Computed values

Task: estimate the r2SCAN+rVV10 result for a free-standing (011) film of 8 cation layers cut from polar orthorhombic (Pca21) Hf0.5Zr0.5O2 (polar axis c, Hf and Zr in alternate planes, with 1 × (O replaced by NH) on each face per 37 Å² cell) (remark: not checked against measurements; it may have no barrier to the lower form; only metastable).
Answer: mean N–cation separation for N bonded to 4 cations in the interior of the film 2.12 Å and average net Bader charge of nitrogen atoms bonded to 4 cations within the film -1.67 e